Simulation summary

* InGaZnO4 in the amorphous phase, O atom (neighbours Ga at 2.05 Å (which has 6 O), In at 2.11 Å (6 O), In at 2.15 Å (3 O), In at 2.25 Å (5 O); 2.14 Å from the defect) at an O vacancy (charge 0; the missing O was bonded to 3 In and 1 Ga; nearest metals In at 1.7 Å, In at 2.2 Å, Ga at 2.2 Å, In at 2.3 Å and Ga at 3.5 Å), 1 eV broadening, energy scale calibrated to ZnO's measured peak: r2SCAN with half a core hole (remark: such values missed their lab check; a learned potential made the glass; it may ionize in a larger cell) O K-edge onset energy (σ = 0.25 Mb) 531.15 eV, spectral centroid Ec of the oxygen K-edge absorption in the range 528 to 548 eV 538.53 eV, photon energy of the 1st of 2 absorption maxima at the oxygen K edge 535.0 eV, energy position of oxygen K-edge XANES peak 2 of 2 541.3 eV